With PBE0-D3(BJ), we obtain for gaseous [GaCl]2 a dipole moment of 0.01 D, a HOMO energy of -6.90 eV, a calculated HOMO-LUMO gap of 5.21 eV, a zero-point energy of 5.6 kJ/mol, a standard entropy at 298 K of 354 J/(mol K) and a harmonic wavenumber of the strongest infrared band of 229 cm-1.